{"formula": "C2FNO", "sg": "P-1", "xc": "HSE06+BSE", "binding energy Eb of the lowest-energy direct exciton [eV]": 5.178, "lowest dipole-allowed exciton energy [eV]": 3.215}
{"formula": "SrBa2TeO6", "sg": "R-3", "xc": "HSE06+BSE", "binding energy Eb of the lowest-energy direct exciton [eV]": 1.294, "n(589 nm) with excitonic effects": 1.977}